Crystal, Symmetry, System, Functional, Remark, Result
"SO2 adsorption on OH- and H-covered Si(100)-2×1, one OH and one H per dimer, all OH on the same side of the row", -, "coverage 0.85 per nm², intact", rev-vdW-DF2//r²SCAN+rVV10, "not checked against measurements; at best metastable, as a reacted form is lower in r2SCAN+rVV10", adsorption energy (negative if bound) -0.52 eV
gaseous Nb(NtBu)F2, -, name: (tert-butylimido)difluoroniobium, r²SCAN-D4//ωB97X-D3(BJ), not checked against measurements, vertical IP 7.97 eV; adiabatic ionization potential 7.53 eV; EA_v 0.94 eV; adiabatic electron affinity (EA_a) 1.05 eV; VDE (anion) 1.08 eV
cubic Ge, "Fd-3m, cubic", "F interstitial at the 90° Shockley partial dislocation, Burgers vector 1/6⟨112⟩, line along ⟨110⟩, glide plane (111), core structure: glide set, with the double-period reconstruction, one defect per 16.1 Å of line", DFT-r2SCAN, -, "shortest interatomic distance from F in the bulk crystal (charge state -1) 2.42 angstrom; q_Löwdin(F), bulk, defect charge -1 -0.58 e"
bare Ru(0001) surface, -, "reaction phenol → C6H5O* + H* (by C-H scission), 1.01 nm² cell", RPBE//r²SCAN+rVV10, r2SCAN+rVV10 missed its lab check on barriers, surface reaction barrier starting from the adsorbed state 0.83 eV; apparent barrier (transition state vs. separated reactants) 0.36 eV
CH2NH(ads) → CHNH(ads) + H(ads) on Si-terminated C54-phase TiSi2(111), -, -, rev-vdW-DF2, -, C-H bond length in the transition state (breaking bond) 1.68 angstrom; modulus of the imaginary harmonic frequency of the transition structure on a rigid slab 885 cm-1; q_Bader(ads) at the TS -1.63 e; ZPE correction to the forward barrier -0.15 eV
α-quartz SiO2, "P3_221, trigonal", "B–Li defect pair (B(Si)–Li(i)), charge 0, C1 but nearly C2 symmetry, local vibrational mode: the 2nd highest of 4, mostly of atoms other than the defect's B, in a phonon gap", RPBE at r²SCAN's lattice, "its lab check passed, but had no case like this", ω_harm 927 cm-1
gaseous TaEt, -, -, r²SCAN-D4//PBE0-D3(BJ), -, energy of the quintet relative to the triplet 7.3 kJ/mol; energy of the BS singlet above the triplet 11.2 kJ/mol
"NH2 adsorbed on fluorinated monoclinic ZrO2(-111), with 18.0 F per nm²", -, "coverage 0.75 per nm², intact", r²SCAN+rVV10, "the surface is metastable, as it has a lower form", surface deformation energy 0.37 eV; adsorbate preparation energy 0.03 eV; adsorbate-surface interaction energy relative to the deformed fragments -1.51 eV; nonlocal vdW term of the adsorption energy -0.16 eV; adsorption ΔZPE 0.13 eV; ω_max of the adsorbate (harmonic) 3532 cm-1
interstitial H in non-crystalline In-Zn oxide of metal ratio In:Zn = 2:1, -, mean over sites, DFT-r2SCAN, "a learned potential made the glass; not checked against measurements; the RPA puts such levels lower in energy; some of its traps are shallow in r2SCAN, and may ionise in a larger cell", "(1+/1−) thermodynamic transition level below the conduction band edge -1.16 eV; depth of the ε(+1/-1) transition level below the CBM, after any downhill hop at each charge -1.16 eV; thermodynamic transition level (+1/-1) below E_C (only the hydride considered at q = -1) -1.46 eV"
single Cl-for-O substitution in an amorphous oxide with cation composition In:Ga:Zn = 1:1:2, -, -, DD-PBE0, "a learned potential made the glass; not checked against measurements; some of its traps are shallow in r2SCAN, and may ionise in a larger cell", standard deviation of the (+1/-1) charge transition level over sites 0.46 eV
O* on Mo(110) with 5.3 pre-adsorbed Cl* per nm², -, 1.12 nm² cell, RPBE//rev-vdW-DF2, the same calculation in rev-vdW-DF2 missed its lab check on clean surfaces, "E_f (vs. H2O(g), H2(g)) -0.93 eV; ΔE_ads relative to the clean surface (positive = weaker adsorption) 0.48 eV"
reaction Ta(N(CH3)2)2* + H* → Ta(N(CH3)2)* + HN(CH3)2* on N-terminated ε-TaN(10-11), -, -, harmonic transition-state theory on r²SCAN+rVV10//rev-vdW-DF2, "the same calculation in rev-vdW-DF2 missed its lab check on barriers; the saddle is only one stage's, and another may be higher; DFT didn't follow the whole path", "lg(k_f/s⁻¹) at 200 °C, site-normalised, unit coverages -10.9; lg(k_f/s⁻¹) at 300 °C, site-normalised, unit coverages -6.8; lg(k_f/s⁻¹) at 400 °C, site-normalised, unit coverages -3.9; 300 °C reverse rate constant per site at unit coverages, log10(k/s⁻¹) 3.2"
the gas-phase ion-pair formation e⁻ + HfCl3I → HfCl3⁺ + I⁻ + e⁻, -, -, CCSD(T)//ωB97X-D3(BJ), not checked against measurements, "E_th (thermochemical, 0 K) 8.51 eV"
the gas-phase reaction WCl5 + SiH(OSiH3)3 → WHCl4 + SiCl(OSiH3)3, -, second reactant: a molecular model of a hydride; surface modeled: silica, transition-state theory with Eckart tunneling on r²SCAN-D4//ωB97X-D3(BJ), not checked against measurements; strong spin-orbit coupling is left out, log₁₀[k_∞(100 °C)/(cm³ molec⁻¹ s⁻¹)] -22.6; log₁₀[k_∞(200 °C)/(cm³ molec⁻¹ s⁻¹)] -21.2; log₁₀[k_∞(300 °C)/(cm³ molec⁻¹ s⁻¹)] -20.2; log₁₀[k_∞(400 °C)/(cm³ molec⁻¹ s⁻¹)] -19.5
pristine Ir(111), -, "C atom (in C6H18N3Sn; bonded to 3 H and N; one of 6 alike) of reacted Sn(NMe2)4 (split into C6H18N3Sn (on Ir) and C2H6N (on Ir)), coverage 0.98 per nm²", r²SCAN ΔSCF on r²SCAN+rVV10 geometries, "its lab check passed, but had no case like this; other products may be lower", binding energy E_b of the carbon 1s level with respect to the Fermi energy after calibration to one experimental line 285.29 eV
H2* ⟶ 2 H* on NiSi2(111) with Si termination, -, -, optB88-vdW//rev-vdW-DF2, not checked against measurements, Δ_rE for separately adsorbed species -0.54 eV
gas-phase dissociation SeMe(SiH3)⁻ (in loosely held pieces) → SeMe + SiH3⁻, -, -, ωB97M-V//ωB97X-D3(BJ), not checked against measurements, E_diss at 0 K 1.69 eV
GaN in the P63mc structure containing 6.1×10²⁰ magnesium impurities per cubic centimeter on 1.39% of the gallium lattice positions, -, "periodic array of neutral dopants, at the undoped r2SCAN lattice, site symmetry 3m", DFT-r2SCAN, not checked against measurements, mean bond distance between the magnesium atom and its first neighbours 2.031 angstrom; shortest nearest-neighbour bond length at the magnesium atom 2.029 angstrom; longest Mg nearest-neighbor bond length 2.037 angstrom; deviation of the magnesium position from the ideal site 0.01 angstrom; average first-nearest-neighbor (1NN) distance at the host site prior to substitution 1.948 angstrom
"MoSe2 multilayer with 3 layers ordered AbA, CaC, AbA from bottom to top", -, "sites lettered from the bottom, anions in capitals, doped by two symmetric gates, carriers at 300 K, atoms held fixed, steps are vacuum above minus below, each extrapolated to the plane midway between the outermost atoms", r²SCAN+rVV10, this method missed its lab check, electrostatic potential step at n_e = 3×10¹³ cm⁻² 0.0 mV
zinc-blende GeSi, F-43m, Pd on Si's site, r²SCAN with HSE06 band edges, "unreliable, as a larger cell changes the relaxation energy greatly", average vibrational quantum for hole capture by a center of charge -1 30 meV
O2 interstitial in amorphous In2O3, -, -, HISS, "a learned potential made the glass; not checked against measurements, and a related check on crystals missed", standard deviation over sites beside voids of the effective correlation energy U 0.64 eV
gas-phase addition of SiH4 to WOF4 to form WH(SiH3O)F4, -, -, r²SCAN-D4//ωB97X-D3(BJ), not checked against measurements, activation enthalpy at 298 K relative to the separated reactants on the singlet surface 97.3 kJ/mol
perovskite LaAlO3, -, "(001) film at +3% biaxial strain, space group Imma, pseudocubic axes a ≤ b, single domain at 0 K and fixed strain", DFT (LDA), not checked against measurements, average total (electronic + ionic) dielectric constant 30.6; static ε_r perpendicular to the film surface 23.2; static dielectric constant ε_0 in the a direction 34.2; static relative permittivity along the b axis 34.3; static dielectric tensor component ε_cc 23.2
single Os adatom at an A-type step on Os(0001), -, -, transition-state theory on PBEsol with r²SCAN+rVV10's prefactor, "the same calculation in r2SCAN+rVV10 missed its lab check on barriers; the prefactor is assumed, and may be tenfold off", frequency per pathway of exchange descent at the step edge at 25 °C 8.8e-06 s⁻¹; frequency per pathway of exchange descent at the step edge at 100 °C 0.031 s⁻¹; frequency per pathway of exchange descent at the step edge at 250 °C 340 s⁻¹; frequency per pathway of exchange descent at the step edge at 400 °C 60000 s⁻¹
rutile (TiO2), -, Be-for-Ti substitution (Be(Ti)), DD-RSH-CAM, -, most positive stable charge state 2 e; lower limit of the stable charge states -2 e
the gas-phase reaction SiH3(NEt2) + H2O → SiH2(NEt2)(OH) + H2, -, -, CCSD(T)//PBE0-D3(BJ), not checked against measurements; the barrier from the reactants' complex may be much higher, "one-step enthalpic barrier at 298 K, measured from the isolated reactants 131.2 kJ/mol"
(10-10) surface of LaCl3, -, "reaction La* + 3 Cl* + Hhfac(g) → La vacancy + LaCl2(hfac)(g) + HCl(g) at a top La atom (originally bonded to 8 Cl), 1.96 nm² cell", r²SCAN+rVV10, this method missed its lab check on which materials etch, overall reaction energy per atom removed 4.36 eV
non-polar orthorhombic (Pbcn) HfO2 with uncompensated vacancies on 3.12% of the O sites, -, "stress-free, Hf32O62 cell", DFT (LDA), not checked against measurements, shortest lattice parameter of the pseudocubic cell 4.910 angstrom; middle pseudocubic lattice parameter 5.115 angstrom; maximum pseudocubic lattice parameter 5.578 angstrom
the reactant complex of the gas-phase insertion RhH(CO)4 + SiH2 → Rh(SiH3)(CO)4, -, singlet, ωB97M-V//ωB97X-D3(BJ), not checked against measurements, ΔH(298 K) relative to separated reactants -54.9 kJ/mol
InGaZnO4 with an amorphous structure, -, "O atom (bonded to 2 Ga and 1 Zn; 2.82 Å from the defect) at an O vacancy holding one H (charge +1; as H on metal; the missing O was bonded to 2 Ga and 1 Zn; nearest metals Ga at 1.9 Å, Zn at 2.4 Å, Ga at 2.9 Å, Ga at 3.0 Å and In at 3.5 Å)", DFT-r2SCAN, "not checked against measurements; a learned potential made the glass; without the cell's charged background, about 0.2 eV higher per unit of positive charge; with the core hole its sign may differ", initial-state O 1s core-level binding energy shift relative to the O average in the defect-free film 0.20 eV; initial-state ΔBE(O 1s) vs. the same atom without the defect 0.45 eV
a regular C-C bond with added F near the interface of SiO2 on the polar faces of 4H-SiC (model 4), -, "1.1 Å into the 4H-SiC from interface 1, the Si face, (0001), of 4H-SiC against SiO2", DFT-r2SCAN, one site in one model; the defect moves or rebonds away from this site; the passivant doesn't stay bonded at the defect; not checked against measurements, "binding energy E_b referenced to an isolated F atom, positive for a bound state, with the defect charge unchanged at +1 4.55 eV"
Ga2O3 with an amorphous structure, -, "Ga atom (bonded to 5 O; 3.90 Å from the defect) at interstitial H (charge -1; as a hydroxyl; nearest metals Ga at 2.3 Å, Ga at 2.5 Å, Ga at 2.6 Å, Ga at 2.9 Å and Ga at 3.2 Å)", HSE06 on r²SCAN geometries, "such values missed their lab check; a learned potential made the glass; metals trap two of the electrons, and in HSE06 such forms are almost never as stable as charge +1; includes a lasting rearrangement of the glass", ⁷¹Ga NMR quadrupolar coupling parameter C_Q -14.1 MHz